formula	case	functional	r(C-Ge), bond formed, in the product geometry [angstrom]
otherwise clean Ge(001)-(2×1) surface	reaction GaCH3* → Ga* + CH3* (decomposition of an adsorbed fragment; the group's CH3 moves to a surface Ge atom that is three or more bonds from its site) bridging neighbouring atoms of two dimers in one row (Ge and Ge), in-plane supercell area 2.56 nm²	r²SCAN+rVV10	1.98